Calculated properties

At the one-shot HSE06 on r²SCAN+rVV10 orbitals and geometries level, a free-standing (010) slab of monoclinic (P21/c) Hf0.5Zr0.5O2 with 6 cation layers (Hf and Zr in alternate planes, with 2 × (O replaced by 2 F) on each face per 27 Å² cell) (remark: not checked against measurements; the k-mesh can miss a band edge) shows an ionisation energy I measured to the upper of the slab's two vacuum levels of 9.85 eV, a lower of the two faces' vacuum levels minus the valence band edge energy of 9.02 eV, an E_vac − E_CBM at the surface with the higher vacuum level of 4.23 eV and an electron affinity (E_vac − E_C), lower-E_vac surface of 3.40 eV.
According to one-shot HSE06 on r²SCAN+rVV10 orbitals and geometries, a t-HfO2 (112) slab in vacuum (P42/nmc, 8 cation layers) (indexed on a 3.6 × 3.6 × 5.2 Å cell, with 3 × (O replaced by 2 F) on each face per 36 Å² cell) (remark: not checked against measurements; it may have no barrier to the lower form; only metastable; the k-mesh can miss a band edge) has an ionisation energy I measured to the upper of the slab's two vacuum levels of 10.73 eV, a lower of the two faces' vacuum levels minus the valence band edge energy of 10.68 eV, an E_vac − E_CBM at the surface with the higher vacuum level of 4.44 eV and an electron affinity (E_vac − E_C), lower-E_vac surface of 4.39 eV.
At the one-shot HSE06 on r²SCAN+rVV10 orbitals and geometries level, a free-standing (001) slab of monoclinic (P21/c) ZrO2 with 6 cation layers (2×1 cell, bare, doped with 1 Ce for Zr per 54 Å² cell, dopants in the middle layers) (remark: not checked against measurements; the k-mesh can miss a band edge) shows an ionisation energy I measured to the upper of the slab's two vacuum levels of 8.90 eV, a lower of the two faces' vacuum levels minus the valence band edge energy of 8.82 eV, an E_vac − E_CBM at the surface with the higher vacuum level of 4.13 eV, an electron affinity (E_vac − E_C), lower-E_vac surface of 4.05 eV and a calculated band gap E_g (counting any surface states) of 4.77 eV.
According to one-shot HSE06 on r²SCAN+rVV10 orbitals and geometries, a free-standing (-111) slab of monoclinic (P21/c) ZrO2 with 6 cation layers (bare, doped with 1 N for O and 1 F for O per 44 Å² cell, dopants in the outermost cation layer) (remark: not checked against measurements; the k-mesh can miss a band edge) has an ionisation potential of the dopant-side surface of 7.15 eV, an ionization potential on the side away from the dopants of 7.45 eV, an electron affinity of the surface near the dopants of 2.22 eV, an E_EA at the face opposite the dopant side of 2.52 eV and a calculated band gap E_g (counting any surface states) of 4.93 eV.